First-principles data

[r2SCAN+rVV10] Ti2GaN(0001) (P63/mmc)/Zr3GeO8(101) (I-42m) stack: minimum atom–atom distance between film and substrate = 1.97 Å, interfacial dipole = 2.44 eV
[r2SCAN+rVV10] Bi3Se4(0001) (R-3m)/lanthanum oxyorthosilicate (100) (P21/c) stack: minimum atom–atom distance between film and substrate = 3.00 Å, interfacial dipole = 0.43 eV
[r2SCAN+rVV10] silver(110) (Fm-3m)/zinc selenide (110) (F-43m) stack: minimum atom–atom distance between film and substrate = 2.60 Å, interfacial dipole = -0.62 eV
[r2SCAN+rVV10] TaMoN(001) (P4/nmm)/germanium telluride (11-20) (R3m) stack: minimum atom–atom distance between film and substrate = 2.68 Å, interfacial dipole = -1.44 eV
[r2SCAN+rVV10] Im-3m W(111) on P-3m1 La2O3(0001): minimum atom–atom distance between film and substrate = 1.96 Å, interfacial dipole = 1.40 eV
[r2SCAN+rVV10] Ti3AlC(111) (Pm-3m)/CsS(010) (Immm) stack: minimum atom–atom distance between film and substrate = 2.39 Å, interfacial dipole = 1.73 eV
[r2SCAN+rVV10] diplatinum silicide (112) (I4/mmm)/barium magnesium fluoride (010) (Cmc21) stack: minimum atom–atom distance between film and substrate = 1.96 Å, interfacial dipole = 1.35 eV
[r2SCAN+rVV10] niobium nitride (100) (Fm-3m)/boron carbide (010) (Cm) stack: minimum atom–atom distance between film and substrate = 1.55 Å, interfacial dipole = -1.58 eV